First-principles data

crystal; symmetry; system; method; E_sol(Zn_Co) [eV]; enthalpy of solution of Zn substituting for Co at the solubility limit [eV]; volume change per Zn atom substituting for Co [Å^3]
CoNb₂N₃; P-62m, No. 189; dilute Zn dopant; r²SCAN; 0.34; 0.72; 1.6